First-principles data

Task: estimate the LAK result for In2AlGa3Zn2 (Immm, No. 71).
Answer: N(E) within ~0.2 eV of EF 0.317 states/eV per atom

Q: What does r²SCAN+rVV10 give for Ga2S3 (R-3m, No. 166) (at 3 GPa)?
A: The computed direct gap Eg,dir is 0.849 eV.
When Ga2S3 (Cc) at ambient pressure is measured, the band gap is 3.2 eV.